Computed values

## Rb₄IrO₄(100) slab (space group I4/m), thickness t = 4.1 Å
DFT (r2SCAN) results
remark: not the ground state
ionisation energy: 1.44 eV